First-principles data

Q: What does BLYP give for In$_{2}$VF$_{6}$ (C2/m) (AFM, alternating (110) planes) (remark: doubtful: it includes the strain energy of another functional's geometry)?
A: The energy relative to the ferromagnetic start is -6.95 meV per V atom.